| Compound | Symmetry | Theory | Result |
|---|---|---|---|
| La3ZnAlS7 | P63 | r2SCAN | first moment of the normalized lanthanum partial phonon density of states 104 cm⁻¹; first moment of the normalized zinc partial phonon density of states 156 cm⁻¹; first moment of the normalized aluminum partial phonon density of states 336 cm⁻¹; first moment of the normalized sulfur partial phonon density of states 231 cm⁻¹ |
| AgAsS | Pnma | r2SCAN | first moment of the normalized phonon density of states 160 cm⁻¹; Debye temperature θ_D from the average phonon frequency 307 K; widest phononic band gap 81 cm⁻¹; E_ZPE 29.8 meV/atom; specific heat capacity at constant volume c_V (T = 298 K) 0.325 J/(g K) |
| NbOI3 | C2 | r²SCAN+rVV10 | first moment of the normalized niobium partial phonon density of states 201 cm⁻¹; first moment of the normalized oxygen partial phonon density of states 405 cm⁻¹; first moment of the normalized iodine partial phonon density of states 86 cm⁻¹ |
| Y6RuO12 | R-3 | r2SCAN | first moment of the normalized yttrium partial phonon density of states 184 cm⁻¹; first moment of the normalized ruthenium partial phonon density of states 256 cm⁻¹; first moment of the normalized oxygen partial phonon density of states 401 cm⁻¹ |
| D019 Ni3In | - | r2SCAN | first moment of the normalized nickel partial phonon density of states 182 cm⁻¹; first moment of the normalized indium partial phonon density of states 147 cm⁻¹ |
| FeSn2(BO3)2 | C2/m | r²SCAN+U+rVV10 | first moment of the normalized iron partial phonon density of states 199 cm⁻¹; first moment of the normalized tin partial phonon density of states 117 cm⁻¹; first moment of the normalized boron partial phonon density of states 880 cm⁻¹; first moment of the normalized oxygen partial phonon density of states 475 cm⁻¹ |
| WMo3Te2Se2S4 | P3m1 | r²SCAN+rVV10 | first moment of the normalized phonon density of states 230 cm⁻¹; Debye temperature θ_D from the average phonon frequency 442 K; widest phononic band gap 13 cm⁻¹; E_ZPE 42.8 meV/atom; specific heat capacity at constant volume c_V (T = 298 K) 0.263 J/(g K) |
| defect chalcopyrite ZnGa2S4 | - | r2SCAN | first moment of the normalized zinc partial phonon density of states 147 cm⁻¹; first moment of the normalized gallium partial phonon density of states 185 cm⁻¹; first moment of the normalized sulfur partial phonon density of states 270 cm⁻¹ |